HSE06 gives the (010) surface plane of monoclinic Ga2Ge2O7 (P2_1/c, No. 14) (outermost layer O, subsurface O and Ga, from the bulk band edges) an electron affinity of 4.54 eV. r2SCAN predicts that the (010) surface plane of triclinic Ag3FeF8 (P1, No. 1) (outermost layer 2 F, subsurface 2 Ag, from the bulk band edges) has an electron affinity of 6.60 eV.